When aqueous H2O2 oxidation of Si–H in Si(SiH3)F2-H with HCl present, a cluster model of Si (nonconcerted oxidation, 3 additional explicit H₂O, 1 M preformed etchant complex) is calculated with ωB97M-V/SMD//B3LYP-D4 (remark: this method missed its lab check; the change with temperature is unreliable), the Gibbs energy barrier at 80 °C (largest rise from the reactants or any minimum reached first) is 112.4 kJ/mol and the log10 of the Eyring rate per bond in s⁻¹ (80 °C, 1 mol/L of preassociated etchant) is -3.8.